Relaxed structures from a DFT study of Hf(NMe2)4 adsorbed on bare tetragonal SrTiO3(001), TiO2-ended

They can include metastable forms and reference structures, such as a clean host or a free molecule. Learned potentials proposed many of the starting structures, and made any amorphous part.

A slab (C8H24HfN4O64Sr16Ti24), relaxed in r2SCAN+rVV10 with the first 40 atoms held:
141
Lattice="11.0046 0 0 0 11.0046 0 0 0 32" pbc="T T F"
O 1.368 1.44 5.019
O 4.113 1.425 5.011
O 6.871 1.44 5.019
O 9.615 1.425 5.011
O 1.376 4.192 5.007
O 4.133 4.176 5
O 6.878 4.192 5.007
O 9.636 4.176 5
O 1.368 6.943 5.019
O 4.113 6.928 5.011
O 6.871 6.943 5.019
O 9.615 6.928 5.011
O 1.376 9.694 5.007
O 4.133 9.679 5
O 6.878 9.694 5.007
O 9.636 9.679 5
Ti 2.747 2.672 5.094
Ti 8.249 2.672 5.094
Ti 5.495 5.42 5.092
Ti 10.997 5.42 5.092
Ti 2.747 8.175 5.094
Ti 8.249 8.175 5.094
Ti 5.495 10.922 5.092
Ti 10.997 10.922 5.092
Sr -0.001 2.709 6.84
Sr 5.502 2.709 6.84
Sr 2.739 5.46 6.839
Sr 8.241 5.46 6.839
Sr -0.001 8.211 6.84
Sr 5.502 8.211 6.84
Sr 2.739 10.963 6.839
Sr 8.241 10.963 6.839
O 5.492 0.015 6.94
O 10.994 0.015 6.94
O 2.755 2.787 6.94
O 8.258 2.787 6.94
O 5.492 5.518 6.94
O 10.994 5.518 6.94
O 2.755 8.29 6.94
O 8.258 8.29 6.94
O 6.965 6.795 8.844
O 1.473 1.297 8.854
O 6.987 1.306 8.903
O 4.231 1.496 8.908
O 9.717 1.505 8.947
Ti 8.263 2.682 8.877
O 1.254 4.063 8.899
O 6.761 4.055 8.906
O 4.021 4.27 8.921
O 9.509 4.263 8.877
Ti 5.506 5.446 8.874
Ti 10.991 5.429 8.869
O 1.471 6.801 8.916
O 9.718 7.004 8.893
Ti 2.748 8.205 8.875
Ti 8.254 8.216 8.866
O 1.28 9.531 8.852
O 6.781 9.543 8.901
O 4.016 9.742 8.912
Ti 2.759 2.699 8.959
O 4.211 7.01 8.951
O 9.514 9.733 8.956
Ti 0.025 10.954 8.985
Ti 5.494 10.953 8.96
Sr 2.755 0.039 10.809
O 2.703 2.741 10.831
Sr 8.249 5.499 10.823
O 10.945 5.525 10.845
O 8.178 8.159 10.846
Sr 10.999 8.271 10.848
O 0.124 10.979 10.841
O 8.239 2.831 10.85
Sr 2.749 5.44 10.884
O 5.544 5.549 10.865
O 2.671 8.347 10.893
Sr 5.489 8.302 10.93
O 5.488 10.992 10.852
Sr 8.299 10.994 10.907
Sr 0.085 2.648 10.967
Sr 5.442 2.693 10.961
O 9.648 9.547 12.612
O 9.661 1.397 12.693
Ti 8.258 2.841 12.657
O 1.338 4.151 12.703
Ti 10.988 5.474 12.657
Ti 5.562 5.554 12.678
Ti 2.707 8.15 12.704
Ti 8.313 8.192 12.661
O 4.059 1.34 12.798
O 6.925 1.392 12.762
O 4.142 4.133 12.762
O 6.872 4.133 12.807
O 9.629 4.118 12.823
O 9.579 6.841 12.801
O 1.31 6.906 12.776
O 4.091 6.887 12.773
O 6.905 9.622 12.78
Ti 5.717 0.006 12.894
O 6.831 6.889 12.855
O 4.025 9.683 12.924
O 1.5 1.225 13.021
Ti 2.796 2.891 12.979
Ti 10.83 0.007 13.07
O 1.535 9.667 13.226
Hf 2.919 0.019 14.069
N 5.202 0.073 14.852
H 5.437 2.151 14.902
H 0.598 2.278 14.898
N 2.605 2.87 14.949
N 10.34 10.909 14.912
H 10.903 8.887 14.959
H 5.247 8.99 15.126
H 9.532 1.818 15.195
H 4.455 3.814 15.346
H 0.856 3.947 15.43
H 2.206 8.375 15.412
C 5.6 1.291 15.547
C 1.252 2.918 15.479
H 9.239 9.218 15.499
C 10.281 9.594 15.505
C 5.572 9.901 15.633
C 9.598 0.854 15.7
C 3.444 3.76 15.741
H 3.025 4.778 15.74
H 6.665 1.266 15.809
H 6.662 9.843 15.765
H 8.579 0.486 15.889
N 2.502 10.384 16.001
C 2.4 8.974 16.311
H 5.032 1.427 16.476
H 1.218 2.607 16.531
H 10.608 9.619 16.553
H 5.113 9.934 16.627
H 10.073 1.018 16.679
H 3.498 3.43 16.788
H 3.314 8.578 16.783
H 2.769 1.2 17.002
H 1.57 8.766 17.003
C 2.594 0.145 17.22
H 1.666 0.074 17.813
H 3.412 10.805 17.875

A slab (C8H24HfN4O64Sr16Ti24), relaxed in r2SCAN+rVV10 with the first 40 atoms held:
141
Lattice="11.0046 0 0 0 11.0046 0 0 0 32" pbc="T T F"
O 1.368 1.44 5.019
O 4.113 1.425 5.011
O 6.871 1.44 5.019
O 9.615 1.425 5.011
O 1.376 4.192 5.007
O 4.133 4.176 5
O 6.878 4.192 5.007
O 9.636 4.176 5
O 1.368 6.943 5.019
O 4.113 6.928 5.011
O 6.871 6.943 5.019
O 9.615 6.928 5.011
O 1.376 9.694 5.007
O 4.133 9.679 5
O 6.878 9.694 5.007
O 9.636 9.679 5
Ti 2.747 2.672 5.094
Ti 8.249 2.672 5.094
Ti 5.495 5.42 5.092
Ti 10.997 5.42 5.092
Ti 2.747 8.175 5.094
Ti 8.249 8.175 5.094
Ti 5.495 10.922 5.092
Ti 10.997 10.922 5.092
Sr -0.001 2.709 6.84
Sr 5.502 2.709 6.84
Sr 2.739 5.46 6.839
Sr 8.241 5.46 6.839
Sr -0.001 8.211 6.84
Sr 5.502 8.211 6.84
Sr 2.739 10.963 6.839
Sr 8.241 10.963 6.839
O 5.492 0.015 6.94
O 10.994 0.015 6.94
O 2.755 2.787 6.94
O 8.258 2.787 6.94
O 5.492 5.518 6.94
O 10.994 5.518 6.94
O 2.755 8.29 6.94
O 8.258 8.29 6.94
O 1.455 1.288 8.819
O 6.956 1.289 8.868
O 4.225 1.471 8.935
O 9.722 1.478 8.912
O 1.28 4.065 8.869
O 6.767 4.062 8.896
O 9.527 4.24 8.93
Ti 5.487 5.439 8.878
Ti 10.985 5.458 8.949
O 1.473 6.821 8.883
O 6.982 6.816 8.866
O 4.224 7.002 8.881
O 9.722 7.01 8.918
Ti 2.751 8.194 8.868
Ti 8.238 8.201 8.876
O 1.286 9.56 8.921
O 6.792 9.552 8.861
O 4.034 9.736 8.917
Ti 5.499 10.975 8.863
Ti 11.002 10.965 8.876
Ti 2.716 2.702 8.983
Ti 8.244 2.706 8.966
O 4.041 4.25 8.976
O 9.552 9.752 8.973
Sr 2.765 0.028 10.848
O 2.61 2.684 10.831
O 8.204 2.717 10.84
Sr 10.981 2.793 10.811
O 5.575 5.616 10.844
Sr 5.499 8.263 10.83
O 5.554 10.937 10.839
O 0.112 0.11 10.89
Sr 8.267 0.053 10.93
Sr 5.465 2.741 10.893
Sr 2.658 5.429 10.942
O 0.037 5.498 10.852
O 2.759 8.235 10.863
Sr 10.996 8.223 10.893
O 8.194 8.273 10.863
Sr 8.295 5.455 10.966
O 4.104 4.151 12.55
Ti 5.447 5.575 12.65
O 4.09 1.292 12.656
O 6.831 1.353 12.738
O 9.633 6.909 12.741
Ti 2.796 8.302 12.671
Ti 8.173 8.268 12.679
Ti 0.029 10.937 12.703
Ti 5.503 10.998 12.655
O 6.826 4.146 12.826
O 9.611 4.062 12.767
O 1.387 6.873 12.82
O 4.117 6.859 12.823
O 6.891 6.89 12.834
O 4.159 9.578 12.776
O 6.906 9.639 12.832
O 1.433 9.657 12.781
O 9.662 9.683 12.752
O 9.778 1.472 12.862
Ti 8.068 2.812 12.92
O 1.243 3.994 12.936
Ti 0.004 5.659 12.911
Ti 2.89 2.752 13.025
O 1.251 1.459 13.261
Hf 10.84 2.829 14.1
H 8.826 0.408 14.706
N 3.452 2.95 14.846
N 8.45 2.488 14.874
H 3.814 5.016 14.93
N 10.86 5.101 14.92
H 8.859 5.771 14.936
H 3.165 0.904 15.175
H 5.248 3.992 15.173
H 1.007 0.147 15.283
H 1.884 4.752 15.296
H 7.274 0.829 15.427
C 8.335 1.117 15.369
C 4.17 4.085 15.374
H 7.595 4.345 15.422
C 9.762 5.851 15.537
H 4.783 1.502 15.599
C 3.705 1.747 15.603
H 1.379 6.431 15.593
H 10.021 6.916 15.615
C 1.081 5.376 15.674
C 7.771 3.355 15.835
N 0.258 1.999 15.97
H 6.801 2.923 16.107
C 0.631 0.618 16.196
H 8.762 1.03 16.373
H 4.044 4.166 16.462
H 10.79 0.018 16.573
H 3.393 1.862 16.65
H 9.551 5.492 16.553
H 0.947 5.15 16.738
H 8.348 3.458 16.761
H 1.431 0.532 16.948
H 10.545 3.614 17.109
C 10.925 2.601 17.239
H 10.157 2.026 17.784
H 0.798 2.655 17.904

A slab (C8H24HfN4O64Sr16Ti24), relaxed in r2SCAN+rVV10 with the first 40 atoms held:
141
Lattice="11.0046 0 0 0 11.0046 0 0 0 32" pbc="T T F"
O 1.368 1.44 5.019
O 4.113 1.425 5.011
O 6.871 1.44 5.019
O 9.615 1.425 5.011
O 1.376 4.192 5.007
O 4.133 4.176 5
O 6.878 4.192 5.007
O 9.636 4.176 5
O 1.368 6.943 5.019
O 4.113 6.928 5.011
O 6.871 6.943 5.019
O 9.615 6.928 5.011
O 1.376 9.694 5.007
O 4.133 9.679 5
O 6.878 9.694 5.007
O 9.636 9.679 5
Ti 2.747 2.672 5.094
Ti 8.249 2.672 5.094
Ti 5.495 5.42 5.092
Ti 10.997 5.42 5.092
Ti 2.747 8.175 5.094
Ti 8.249 8.175 5.094
Ti 5.495 10.922 5.092
Ti 10.997 10.922 5.092
Sr -0.001 2.709 6.84
Sr 5.502 2.709 6.84
Sr 2.739 5.46 6.839
Sr 8.241 5.46 6.839
Sr -0.001 8.211 6.84
Sr 5.502 8.211 6.84
Sr 2.739 10.963 6.839
Sr 8.241 10.963 6.839
O 5.492 0.015 6.94
O 10.994 0.015 6.94
O 2.755 2.787 6.94
O 8.258 2.787 6.94
O 5.492 5.518 6.94
O 10.994 5.518 6.94
O 2.755 8.29 6.94
O 8.258 8.29 6.94
O 1.469 1.286 8.836
O 7.003 1.313 8.838
O 1.267 9.534 8.84
O 4.232 1.502 8.864
Ti 2.737 2.66 8.947
Ti 8.254 2.674 8.884
O 1.262 4.053 8.938
O 6.765 4.06 8.886
O 4.024 4.254 8.949
O 9.519 4.263 8.9
Ti 5.488 5.421 8.868
Ti 10.989 5.438 8.873
O 1.461 6.791 8.857
O 6.969 6.813 8.855
O 4.198 6.994 8.927
O 9.717 7.01 8.892
Ti 2.732 8.203 8.891
Ti 8.246 8.216 8.858
O 6.794 9.555 8.888
O 9.736 1.508 8.989
O 4.024 9.732 8.963
O 9.531 9.756 8.974
Ti 0.021 10.945 8.975
Ti 5.476 10.966 8.96
O 5.572 0.12 10.81
O 2.716 2.636 10.845
O 5.566 5.564 10.845
O 10.972 5.568 10.849
Sr 5.547 8.226 10.779
O 8.203 8.221 10.85
Sr 10.961 8.249 10.844
Sr 8.184 0.002 10.924
Sr 5.437 2.682 10.92
O 8.175 2.821 10.851
Sr 2.719 5.473 10.865
Sr 8.241 5.493 10.857
O 2.579 8.262 10.863
O 0.199 10.963 10.906
Sr 0.02 2.726 10.961
Sr 2.771 10.989 10.963
O 4.353 9.486 12.412
O 4.172 4.07 12.639
O 9.584 1.376 12.706
Ti 8.095 2.777 12.679
O 1.41 4.187 12.699
Ti 10.889 5.518 12.678
Ti 5.542 5.569 12.658
Ti 2.75 8.127 12.702
Ti 8.236 8.271 12.669
O 9.711 9.591 12.655
O 6.855 1.467 12.803
O 9.681 4.126 12.787
O 6.896 4.198 12.844
O 4.097 6.796 12.819
O 6.845 6.922 12.807
O 9.595 6.87 12.809
O 1.324 6.972 12.831
Ti 10.825 0.105 12.89
Ti 2.743 2.931 12.855
O 7.001 9.674 12.854
Ti 5.414 10.826 12.905
O 3.959 1.166 12.969
O 1.368 1.345 13.013
O 2.052 9.74 13.349
H 10.977 8.674 14.363
Hf 2.555 0.368 14.562
N 2.776 2.714 14.91
N 4.821 10.504 14.872
N 0.212 10.733 14.867
H 4.876 2.941 15.001
H 5.596 8.522 15.036
H 3.835 8.633 14.973
H 0.693 2.974 15.06
H 10.296 1.595 15.203
H 3.96 4.435 15.239
C 0.07 9.307 15.241
H 6.91 10.666 15.229
H 6.031 1.194 15.306
C 4.735 9.127 15.352
C 5.969 0.132 15.549
C 3.976 3.357 15.457
H 9.28 0.21 15.604
C 10.308 0.595 15.634
C 1.6 3.265 15.587
H 1.639 4.364 15.595
H 0.929 8.937 15.806
H 10.181 9.169 15.861
H 4.661 9.107 16.446
H 4.032 3.249 16.544
H 5.909 0.028 16.636
H 1.539 2.911 16.624
N 2.457 0.181 16.665
H 10.604 0.695 16.682
H 4.262 1.277 16.735
H 0.721 10.131 17.296
C 3.546 0.802 17.393
C 1.596 10.628 17.688
H 4.094 0.07 18.011
H 3.173 1.574 18.086
H 2.146 9.893 18.299
H 1.252 0.404 18.388

The free adsorbate (C8H24HfN4), relaxed in r2SCAN+rVV10:
37
C8H24HfN4
Hf -0.009 -0.005 -0.005
C -0.725 2.917 -0.013
N 0.122 1.923 -0.641
C 1.014 2.51 -1.616
H -1.372 3.422 -0.746
H -1.377 2.454 0.737
H -0.137 3.695 0.497
H 0.46 3.012 -2.423
H 1.647 1.742 -2.066
H 1.675 3.265 -1.161
C -1.01 -0.693 2.922
N -0.081 -0.041 2.028
C 0.9 0.75 2.742
H -1.561 0.034 3.538
H -1.742 -1.273 2.357
H -0.497 -1.378 3.614
H 1.57 1.264 2.042
H 1.527 0.132 3.403
H 0.428 1.524 3.366
C -2.823 -0.263 -1.464
N -1.702 -0.838 -0.758
C -1.82 -2.277 -0.621
H -2.7 0.817 -1.557
H -3.773 -0.454 -0.943
H -2.923 -0.68 -2.478
H -0.949 -2.691 -0.099
H -2.713 -2.563 -0.045
H -1.883 -2.779 -1.598
C 1.669 -1.495 -2.037
N 1.623 -1.03 -0.666
C 2.788 -1.445 0.082
H 1.735 -2.592 -2.096
H 0.769 -1.191 -2.581
H 2.537 -1.087 -2.578
H 2.73 -1.094 1.115
H 2.887 -2.541 0.108
H 3.715 -1.048 -0.358
